When the (1 1 0) facet of CuBO2 [I-42d, tetragonal] (d_slab = 9.1 Å) is calculated with HSE06, the ionization energy is 6.0 eV.
When a 2D form of SnPO3F (tin(II) monofluorophosphate) [P2_1/c, monoclinic] (layer count 2) is calculated with TASK, the ionization energy is 6.8 eV.
We ran r2SCAN+D3(BJ) on a 2D form of VCl3 (vanadium(III) chloride) [C2/m, monoclinic] (layer count 2) (remark: doubtful: this method may have relaxed the cell to another structure than the given one) and found that its ionization energy is 6.6 eV.
We ran HSE06 on the (1 1 0) facet of CaZnAs [C2/m, monoclinic] (d_slab = 11.6 Å) and found that its ionization energy is 3.3 eV.
We ran optB86b-vdW on a 2D form of WMoS2Se2 [P2/m, monoclinic] (1 layer thick) (remark: doubtful) and found that its ionization energy is 6.1 eV.
We ran HSE06 on the (1 1 0) facet of rock-salt barium polonide (d_slab = 5.0 Å) and found that its ionization energy is 4.8 eV.
We ran mBEEF on the (1 1 0) facet of CdSnBi2 [I-42d, tetragonal] (d_slab = 4.7 Å) and found that its ionization energy is 4.8 eV.
We ran PBEsol on the (11-20) facet of TlCdSbCl6 [P312, trigonal] (d_slab = 6.8 Å) and found that its ionization energy is 7.0 eV.
When the (0 0 1) facet of K2CdGeSe4 [I-42m, tetragonal] (d_slab = 13.6 Å) is calculated with r2SCAN, the ionization energy is 5.6 eV.
We ran r2SCAN-L on the (11-20) facet of GaAl3AsSb3 [P3m1, trigonal] (d_slab = 6.4 Å) and found that its ionization energy is 5.2 eV.
We ran HISS+SOC on the (1 0 0) facet of BeZnSn2As4 [I-4, tetragonal] (d_slab = 14.3 Å) and found that its ionization energy is 5.3 eV.
When the (0 1 0) facet of MgSnO2 [Ama2, orthorhombic] (d_slab = 9.3 Å) is calculated with HSE06, the ionization energy is 4.7 eV.
When a sheet of TiSn2Pt2Se10 [C2/m] (2 layers) is calculated with HISS, the ionization energy is 6.3 eV.
When the (1 1 0) facet of Zn2SeTe [I-42d, tetragonal] (d_slab = 18.6 Å) is calculated with WC, the ionization energy is 5.4 eV.
When the (10-11) facet of BaFe2H6 [P6/mmm, hexagonal] (d_slab = 6.2 Å) is calculated with r2SCAN, the ionization energy is 3.4 eV.
We ran PBEsol+D3(BJ) on a 2D form of MgI2 (magnesium iodide) [P3m1, trigonal] (layer count 2) and found that its ionization energy is 6.6 eV.
When a 2D form of TiSnPtS6 [Cm, monoclinic] (layer count 2) is calculated with HSEsol (remark: doubtful), the ionization energy is 6.7 eV.
We ran HSE06@PBE on the (0 0 1) facet of Ba2HfO4 [I4/mmm, tetragonal] (d_slab = 20.0 Å) and found that its ionization energy is 4.9 eV.
When a 2D form of MoO2Cl2 (molybdenum dichloride dioxide) [Pmc2_1, orthorhombic] (layer count 2) is calculated with HSE06, the ionization energy is 9.0 eV.
When a 2D form of Ga2TeS [P6_3mc, hexagonal] (1 layer thick) is calculated with rVV10 (remark: doubtful), the ionization energy is 5.0 eV.
When a 2D form of Bi4Sb2SeTe8 is calculated with PBEsol, the ionization energy is 5.2 eV.
We ran BEEF-vdW on the (1 0 0) facet of Cs2PdH4 [P4_2/mnm, tetragonal] (d_slab = 15.3 Å) and found that its ionization energy is 4.3 eV.
When the (0 0 1) facet of anti-B-sesquioxide-type magnesium nitride [C2/m, monoclinic] (d_slab = 10.6 Å) is calculated with HSE06, the ionization energy is 4.1 eV.
When a 2D form of LaAt3 is calculated with PBEsol, the ionization energy is 5.4 eV.